Computed values

Crystal, Symmetry, System, Method, Result
V2MoMn, F-43m, -, PBEsol, density of states within about 0.2 eV of the Fermi level 0.545 states/eV per atom; mean Fermi velocity 4.931 10⁵ m/s; shear modulus (Hill average) 98.50 GPa; Young's modulus (Hill average) 261.0 GPa; elastic constant C11 446.4 GPa; elastic constant C12 149.7 GPa
V4NiGa, Cmmm, "(010) surface, 6.2 Å film", LDA, density of states within about 0.2 eV of the Fermi level 1.572 states/eV per atom
ScAl₂Si₂, #164, -, r2SCAN, density of states within about 0.2 eV of the Fermi level 0.346 states/eV per atom
Nb₂W, #139, "(001)-oriented surface, 9.7 Å thick", HSE03, density of states within about 0.2 eV of the Fermi level 0.967 states/eV per atom
hexagonal YSi₂, -, "(101̄1)-oriented surface, 13.1 Å thick", r2SCAN, density of states within about 0.2 eV of the Fermi level 0.501 states/eV per atom
Ta₄Mo, -, "(100) film, approximately 11 Å thick, {210} in cubic notation, with niobium replacing the outermost tantalum", HSE06, density of states within about 0.2 eV of the Fermi level 0.806 states/eV per atom
Mg3La3PdIn2, -, "(10-10) film, about 13 Å thick (on the ordered crystal's own axes), with Al for the outermost In", r2SCAN, density of states within about 0.2 eV of the Fermi level 0.989 states/eV per atom
TiNbMo2N4, P-6m2, "(11-20) surface, 5.7 Å film", r2SCAN, density of states within about 0.2 eV of the Fermi level 0.598 states/eV per atom
HfIrSn, #216, "(110)-oriented surface, 4.5 Å thick", r2SCAN+SOC, density of states within about 0.2 eV of the Fermi level 1.249 states/eV per atom
NbS₂, #187, "sheet, 1-layer slab", HSE06+D3(BJ), density of states within about 0.2 eV of the Fermi level 0.755 states/eV per atom
LuPo, Fm-3m, "(110) surface, 10.9 Å film", PBEsol, density of states within about 0.2 eV of the Fermi level 0.930 states/eV per atom
FeCo₃, #139, "(100)-oriented surface, 5.2 Å thick", LDA, density of states within about 0.2 eV of the Fermi level 1.246 states/eV per atom; spin polarisation near the Fermi level -61.89 %; largest spin moment on one atom 2.705 μB